Calculations on the first TS on the Ta–O cleavage pathway for Cl⁻ attack on the Ta₂O₅ model cluster TaO(OH)₂-OTaO(OH)₂ in aqueous solution (3 further explicit waters, etchant at 1 mol/L, a path on which the metal first binds the new group; at this point: Ta-Cl forms) with ωB97M-V/SMD//B3LYP-D4 yield a Ta-O Wiberg bond order (bond to the leaving group) of 0.46, an IAO charge on the central Ta atom of 1.93 e, a leaving O atom charge (IAO) of -0.80 e and a bond order (Wiberg) of the nascent Ta–Cl bond of 0.08.

With ωB97M-V/SMD//B3LYP-D4, we obtain for the transition state in the aqueous cleavage of the Ta-O bond of TaO(OH)2-OTaO(OH)2 (a cluster model of Ta2O5) by water (3 further explicit waters, in pure water, hydrolysis; at this point: Ta-O breaks) a Ta-O Wiberg bond order (bond to the leaving group) of 0.04, an IAO charge on the central Ta atom of 1.95 e and a leaving O atom charge (IAO) of -0.83 e.